{"compound": "ordered RuAs1.5P0.5", "space_group": "Pm", "system": "+2.4% (001) biaxial strain", "method": "r2SCAN0", "calculated band gap [eV]": 1.6}
{"compound": "GeRb2Sb2", "space_group": "Ibam", "system": "lattice parameters set to Rb2SnSb2 values", "method": "DFT-PBEsol", "shear modulus (VRH average) [GPa]": 6.58, "VRH-averaged elastic modulus E [GPa]": 16.46, "Poisson's ratio from the Hill-averaged bulk and shear moduli": 0.251, "longitudinal wave velocity of the polycrystalline aggregate [km s⁻¹]": 2.276, "isotropic aggregate VS [km s⁻¹]": 1.312}